First-principles data

With vdW-DF, we obtain for the (11-20) surface of CaIn2 (space group P63/mmc) (4.9 Å film) a density of electronic states g(E) within roughly 0.2 eV on either side of the Fermi level of 0.772 states/eV per atom.
With r2SCAN, we obtain for the (010) surface of In2Al (space group Fddd) (9.7 Å film) an E_surf of 0.5 J/m2.
With r2SCAN, we obtain for a nickel-on-germanium substitution (Ni_Ge) in hexagonal GeO2 (1 in 9) a substitution energy of 4.9 eV.
Calculations on neutral antisite tellurium on the germanium sublattice (Te_Ge) (site 1 of 3) in SnGeTe2 (space group C2) (36-atom cell, from the pure elements) with r2SCAN (remark: doubtful) yield an energy of formation of 0.7 eV.
Calculations on a lithium-on-cadmium substitution (Li_Cd) in SnCd2O4 (space group Pbam) (1 in 8) with r2SCAN yield a highest spin moment of any atom of 0.186 Bohr magnetons.
With r2SCAN, we obtain for Zn4Pt2La3 (space group C2/m) a density of electronic states g(E) within roughly 0.4 eV on either side of the Fermi level of 0.697 states/eV per atom.
With HSE06, we obtain for Nb substituting for Hf in Hf2Ge (space group I4/mcm) (1 in 16) a substitution energy of 0.3 eV.
With r2SCAN, we obtain for AlWMo2Nb2 (space group Cm) a crystallographic density Dx of 9.914 g cm⁻³, a mean nearest-neighbour distance of 2.704 angstrom, a unit-cell parameter a of 9.920 angstrom, a b of 3.219 angstrom, a lattice parameter c of 6.490 angstrom and a cell angle beta (conventional cell) of 107.9 deg.